Computed values

Task: estimate the PBEsol on HSE06 geometries result for an As–vacancy defect pair (As_N–V_Ga) in α-gallium(III) nitride (charge -2, spin 1/2, about Cs symmetry, nucleus: Ga with 4 N at 1.87 to 2.00 Å, 3.93 Å from the atom with the most spin, mean of 2 alike) (remark: the isotropic part lacks core polarization).
Answer: ⁶⁹Ga isotropic hyperfine coupling -13.2 MHz and ⁶⁹Ga anisotropic hyperfine parameter b (A∥ = a + 2b) 1.38 MHz

Task: estimate the PBEsol on HSE06 geometries result for Na on Ga's site in beta-Ga2O3 (C2/m) (charge -1, spin 1/2, on the Ga site with 6 O at a mean 2.00 Å, about C1 symmetry, nucleus: Ga with 4 O at 1.83 to 1.85 Å, 3.16 Å from the atom with the most spin) (remark: the isotropic part lacks core polarization).
Answer: ⁶⁹Ga isotropic hyperfine coupling -11.9 MHz and ⁶⁹Ga anisotropic hyperfine parameter b (A∥ = a + 2b) 0.39 MHz